Calculated properties

According to binary-encounter-Bethe (BEB) theory on G0W0 levels//ωB97X-D3(BJ), gaseous HfFCl2 (name: dichlorofluorohafnium) (remark: not checked against measurements) has a total ionization cross section at an incident electron energy of 10 eV of 0.241 Å², a total ionization cross section at an incident electron energy of 12 eV of 0.479 Å², a total ionization cross section at an incident electron energy of 15 eV of 1.87 Å², a total ionization cross section at an incident electron energy of 20 eV of 4.77 Å², a total ionization cross section at an incident electron energy of 30 eV of 8.50 Å² and a total ionization cross section at an incident electron energy of 50 eV of 11.4 Å².

According to ωB97M-V/SMD//B3LYP-D4, the second transition state in the aqueous oxidation of the Ge-Ge bond of Ge(OH)3-GeH3 (a cluster model of germanium) by peracetic acid with HF (3 further explicit waters, etchant at 1 mol/L, its parts already together, multistep oxidation; at this point: 3 H transfers) has a bond order (Wiberg) of the Ge–Ge linkage to the departing fragment of 0.90, a central Ge atomic charge (IAO) of 1.38 e and a charge of the departing Ge atom in the intrinsic atomic orbital basis of 0.27 e.

At the r2SCAN level, a near-interface Ge dangling bond with three Ge back-bonds at HfO2/Ge(001) (0.7 Å into the Ge from interface 2, the lower (001) face of Ge against HfO2, total charge +1, reaction: Ge-H → bare Ge + H in a nearby bond) (remark: one path at one site in one model; an end point may not be fully relaxed; the path dips below its end; a carrier stays in the bands, so the reacting atoms have another charge; only H's modes are counted; not checked against measurements) shows a ZPE correction to Ea,fwd with ordinary hydrogen (protium) of -0.052 eV, a ZPE correction to the forward barrier (D) of -0.037 eV, a zero-point vibrational energy correction to the reverse activation barrier, ordinary hydrogen (¹H) of -0.054 eV, a ZPE correction to the reverse activation energy (D) of -0.038 eV, a ZPE(final state) − ZPE(initial state), H isotope of 0.002 eV and a zero-point vibrational energy (ZPVE) correction to the energy of reaction, deuterium case of 0.002 eV.

According to r²SCAN+rVV10, the reaction Pb (adatom) + Si (top layer) → Pb (top layer) + Si (adatom) (an adatom's exchange into the top layer) on clean strained-Si (001) surface (2×1, +1.5% in-plane strain) (2.44 nm² surface cell) (remark: a bare dimer is flat rather than buckled in some state; a structure isn't fully relaxed; its electronic state is in doubt; on this stretched face a flat dimer may be lower) has a ZPE correction to Ea of -0.04 eV.

At the PBEsol ΔSCF on r²SCAN+rVV10 geometries level, a surface Zn atom (bonded to H and 3 O; level with the adsorbate-free surface's top heavy atom) beside reacted Si2H6 (split into H4Si2 (on O and Zn) and 2 × H (on Zn)) on adsorbate-free wurtzite-type ZnO(10-10) (surface concentration Γ = 0.75 nm⁻²) (remark: its lab check passed, but had no case like this; other products may be lower) shows a Zn 2p3/2 binding energy shift relative to the substrate peak of 0.37 eV.

According to r2SCAN, a •As≡Ga3 center near the interface of HfO2 on GaAs(110) (1.2 Å into the GaAs from interface 2, the lower (110) face of GaAs against HfO2, total charge 0, reaction: among the atoms of As• + HCl, a step that breaks As-H, Hf-Cl and Hf-Cl and forms As-Cl, Hf-H and Hf-H) (remark: one path at one site in one model; a more direct path may be much lower; only H's modes are counted, with one too many at the saddle; not checked against measurements) has a ZPE correction to Ea,fwd with ordinary hydrogen (protium) of -0.064 eV, a ZPE correction to the forward barrier (D) of -0.045 eV, a zero-point vibrational energy correction to the reverse activation barrier, ordinary hydrogen (¹H) of -0.046 eV, a ZPE correction to the reverse activation energy (D) of -0.033 eV, a ZPE(final state) − ZPE(initial state), H isotope of -0.018 eV and a zero-point vibrational energy (ZPVE) correction to the energy of reaction, deuterium case of -0.013 eV.

According to r²SCAN+rVV10 on rescaled r²SCAN geometries, I at a vacancy trap on the Si sublattice of TiSi2 (titanium disilicide) (Cmcm, no. 63) (lowest-energy Si site, I coordinated by 4 Ti and 8 Si, vacancy formation energy included, I referenced to I2 gas and Si to the pure element) (remark: not checked against measurements) has a dissolution energy neglecting zero-point vibrations of 4.04 eV and a ZPE-corrected solution energy (ZPE from r2SCAN) of 4.07 eV.

At the rev-vdW-DF2 level, an ordered monolayer of the thiol C6HF5S (R-SH → RS* + H*, R = pentafluorophenyl, H* on a surface anion) on bare m-HfO2(001) surface (1-molecule cell, 1.9 molecules/nm²) (remark: not checked against measurements; the surface may rebuild to a lower form; the reference surface relaxed to a lower form) shows an average reaction energy per adsorbate (uncoated surface and gas as reference, negative = favourable) of -2.03 eV and an areal reaction energy ΔE/A (uncoated surface and gas as reference, ΔE < 0 favorable) of -3.8 eV/nm².

At the ωB97M(2) with measured sublimation enthalpies and rev-vdW-DF2's formation energy of the solid level, the reaction Ti(N(CH3)2)3Cp(g) + 1/2 Si2Cl6(g) → TiSi(s) + 4 C2H4(g) + 3 HCN(g) + 1/2 H2(g) + 3 HCl(g) (remark: the same calculation in ωB97M-V missed its lab check) shows a ΔrH(298 K) of 8.47 eV.

According to r2SCAN, O-deficient site (V_O) with added F close to the a-ZrO2/a-SiO2 interface (d_int = 0.3 Å (in a-ZrO2, from interface #1)) (remark: one site in one model; a lower structure may be missing; not checked against measurements) has an E_bind (> 0 if bound) relative to interstitial F 4.9 Å into amorphous SiO2, EF at VBM (a-ZrO2) of 3.42 eV and a F binding energy relative to interstitial F 4.9 Å into a-SiO2, positive if bound, EF at midgap of a-ZrO2 of 3.42 eV.

According to ωB97X-D3(BJ), gaseous VEt4⁻ (triplet, anion of: tetraethylvanadium) has a vibrational zero-point energy of 6.861 eV.

At the DD-r²SCAN level, C on Si's site next to Zr on Si's site in alpha-quartz SiO2 (P3221) (in its lowest form at each charge) (remark: not checked against measurements) shows a ΔV_rel (q = +1, EF = EV) of 16.0 Å³ and a ΔV_rel (q = +1, EF = EC) of 36.7 Å³.

At the rev-vdW-DF2//r²SCAN+rVV10 level, the reaction Al* + N2H4(g) → Al(N2H4)* at the added Al atom (originally bonded to 5 F) on α-AlF3(01-12) decorated with a single added AlF3 unit (1.92 nm² surface cell) (remark: not checked against measurements; a state may be metastable) shows a ligand-uptake reaction energy of -2.09 eV.

According to HSE06, the La–Ti complex (La_Zr–Ti_Hf) in ordered Hf0.5Zr0.5O2 (Pc, no. 7) (spin-1/2 center of approximate C1 symmetry in the -2 charge state, polar o-phase, Hf and Zr ordered on alternate (001) planes) has a total net spin on hafnium atoms of 0.01 electrons, a total net spin on lanthanum atoms of 0.00 electrons, a total net spin on oxygen atoms of 0.08 electrons, a total net spin on titanium atoms of 0.90 electrons and a total net spin on zirconium atoms of 0.01 electrons.

According to binary-encounter-Bethe (BEB) theory on G0W0 levels//ωB97X-D3(BJ), gaseous TeMe(CF3) (name: methyl(trifluoromethyl)tellurium) (remark: this method missed its lab check) has a σ_max (total electron-impact ionization) of 12.7 Å².

According to PBEsol, the band of the rock of NH2 bonded to Si (the 3rd highest in wavenumber of 3 such; one mode per cell) at the reacting site after the step N-H* + Hf(NEtMe)4 → N-Hf(NEtMe)3* + HNEtMe on β-Si3N4(0001) with 6.0 NH2 and 6.0 NH per nm² (1.5 nm² cell) (remark: such values missed their lab check in r2SCAN+rVV10; the product may have lower forms) has a harmonic frequency of 816 cm-1.

According to r2SCAN, C_Si near the SiO2/4H-SiC heterointerface, model 3 with both polar faces (5.8 Å into 4H-SiC from interface 1 (Si face, (0001), 4H-SiC/SiO2), site bonded to 4 C) (remark: one site in one model; the same calculation in HSE06 missed its lab check) has an effective U for charge state 0 of 3.97 eV.

At the r²SCAN with HSE06 band edges level, a Fe interstitial defect (Fe_i) in Si2CN4 (silicon carbodiimide nitride) (Aea2, no. 41) (remark: a lower state may be missing; less sure for a partly filled d or f shell; an unsure finite-size correction; the carriers may be the host's own; a charge may not be stable; the host's gap may be too narrow) shows an ε(-2/-3) − Ev of 5.43 eV and an Ec − ε(-2/-3) of 0.35 eV.

At the LAK on r²SCAN geometries level, InGaZnO4:Lu (R3m, 11.1% substitution on the Zn site, [Lu] = 1.4×10²¹ cm⁻³) (ordered uncharged dopants in a crystal with separate gallium and zinc layers, r2SCAN-optimized lattice of the undoped material, spin-orbit effects ignored) (remark: not checked against measurements) shows a ratio of doped to pristine band group velocity at the Fermi level, with supercell folding corrected for of 1, an unfolded spectral weight at the Fermi level of 99 %, a Lu contribution to the band at the Fermi level of 1.1 % and a projection of the pristine host band onto the atom the dopant replaces, at the Fermi surface of 0.9 %.

According to LDA + Kubo-Greenwood on PBEsol geometries, amorphous-phase Ru24Ta36C40 (simulated melt quench, clamped nuclei) (remark: the same calculation in r2SCAN missed its lab check on glasses; some light atoms bonded to each other; one sample is partly crystalline; a learned potential made the glass) has a residual dc resistivity of 200 uOhm cm.

According to RPBE//rev-vdW-DF2, the cleavage of SiH3Cl* into SiH3* and Cl* on the (111) face of Ni/Si-terminated NiSi predosed with 0.6 iPr-dad per square nanometre (1.54 nm² cell, iPr-dad: 1,4-diisopropyl-1,4-diazabutadiene) (remark: the saddle is mainly another motion than the bond's breaking; further bonds break past the saddle) has a reverse activation energy relative to the separately adsorbed products of 1.50 eV and a TS energy vs. gas-phase reactant of 0.35 eV.

According to HSE06 on r²SCAN+rVV10 geometries, P42/nmc tetragonal ZrO2, Lu on 6.25% of cation sites, compensating O vacancies on 1.56% of O sites (in-plane lattice fixed to the polar phase's (111) plane at +2% biaxial strain, most stable orientation of this phase, one Zr30Lu2O63 special quasirandom structure) (remark: not checked against measurements) has a computed band gap (counting any defect levels) of 5.61 eV.

According to PW6B95-D3(BJ)//ωB97X-D3(BJ), the gas-phase ligand metathesis Co(acac)2 + SiCl4 → Co(acac)Cl + SiCl3OC(CH3)(CHC(CH3)(O)) (acac: acetylacetonate) (remark: not checked against measurements) has a ΔH_rxn at 298 K of 53.5 kJ/mol.

According to RPBE on rescaled r²SCAN geometries, an isolated 2.34 nm thick (110) slab of AuAl2 (gold dialuminide) (Fm-3m, no. 225) (11-monolayer film, J ∥ [001], 300 K) (remark: not checked against measurements) has a ballistic electrical conductance per unit width with a rigid -0.2 eV shift of the Fermi level of 19.4 G₀/nm, a ballistic electrical conductance per unit width with a rigid -0.1 eV shift of the Fermi level of 19.0 G₀/nm, a ballistic electrical conductance per unit width with a rigid +0.1 eV shift of the Fermi level of 17.2 G₀/nm and a ballistic electrical conductance per unit width with a rigid +0.2 eV shift of the Fermi level of 17.4 G₀/nm.

At the HSE06 level, substitutional F on the As site (F_As) in luzonite Ga0.75Al0.25As (ordered alloy) shows an ε(+2/0) − Ev of 0.73 eV and an Ec − ε(+2/0) of 0.94 eV.

At the r²SCAN molecular dynamics level, one impact of a neutral 25 eV Ar atom on unsupported ML h-BN (incident along the normal, on a line that passes 0.08 Å from N at the top and 1.38 Å from B at the top, slab at 0 K) (remark: not checked against measurements; one trajectory, not a mean) shows a final count N_broken of broken slab bonds of 0.00.

According to r²SCAN-D4/SMD//B3LYP-D4, SiH3-H Si-H oxidation by H2O2 with HF, aqueous (3 additional explicit waters, 1 M preassociated etchant, alternative (not the lowest) path, multistep oxidation) (remark: this method missed its lab check) has a free energy of activation ΔG_act (25 °C, max. rise from reactants or any prior minimum) of 104.1 kJ/mol.

According to LDA on r²SCAN+rVV10 geometries, a shorted capacitor of polar (Pca21) ZrO2 (001) between Mo(110) electrodes (8 cation planes thick, bcc Mo strained to fit the film, abrupt single-domain model, polarization counted from cubic fluorite, with 1/2 H added for each outermost cation at its top interface, polarized away from the top interface) (remark: not checked against measurements) has an E⊥ in the film (normal to the film plane, negative if opposing P) of -0.8 MV/cm.

At the r²SCAN + T-matrix level, substitutional Hf on the Ga site (Hf_Ga) in β-gallium sesquioxide (charge state +1, on the octahedral gallium site) (remark: not checked against measurements; the defect's scattering is probably a little low; a charged defect's resonance can depend on the cell's size) shows a first (lowest) phonon-scattering resonance frequency, from phase shifts, whether sharp or broad of 2.4 THz.

At the rev-vdW-DF2 level, the reaction Si3H8* → SiH3SiHSiH3* + H* on Si-terminated IrSi(011) (axes b < a < c) precovered with 7.6 Si per nm² (1.57 nm² cell) (remark: this method missed its lab check on clean surfaces' barriers; it binds differently on the clean surface; the clean surface's value is doubtful) shows a coverage-induced shift of the transition-state energy from its clean-surface value, both relative to the gas phase of 0.12 eV.

At the PBE0-D3(BJ)/SMD//B3LYP-D4 level, the aqueous cleavage of the Ge-Ge bond of Ge(GeH3)2F-GeH3 (a cluster model of germanium) by OH⁻ (3 further explicit waters, etchant at 1 mol/L, associative path) (remark: this method missed its lab check) shows a ΔG(separated reactants → reactant complex) at 25 °C of 28.1 kJ/mol, a Gibbs free energy of the first intermediate (adduct) relative to the separated reactants at 25 °C of -0.6 kJ/mol, a ΔG of the second intermediate vs. separated reactants (bond broken, new group bound to the center, 25 °C) of 66.4 kJ/mol, a free energy of the H-transfer transition state TS3 relative to the isolated reactants at 25 °C of 82.9 kJ/mol and a Gibbs energy ΔG of the post-reactive complex relative to the reactants at infinite separation (25 °C) of 20.2 kJ/mol.

At the r²SCAN+rVV10 + harmonic transition-state theory on rescaled r²SCAN geometries and vibrations level, Ar interstitial migration in PtAl2 (platinum dialuminide) (Fm-3m, no. 225) (Ar_Pt at rest (Pt ejected), p(Ar) = 1 bar, infinite dilution, compound formation suppressed) (remark: not checked against measurements; the lowest interstitial has a host atom off its site, which may take a high barrier to reach; in the undisturbed crystal it would dissolve less, bind to vacancies much more strongly and perhaps move faster; the saddle has a very soft mode, so its vibrations are rough; one saddle of the network is mostly a move of host atoms, with an assumed prefactor; reaching this path from the most stable site may cost more) shows a log₁₀[Φ/(atoms m⁻¹ s⁻¹)] at 100 °C of -70.0, a log₁₀[Φ/(atoms m⁻¹ s⁻¹)] at 400 °C of -31.6 and a log₁₀[Φ/(atoms m⁻¹ s⁻¹)] at 800 °C of -13.7.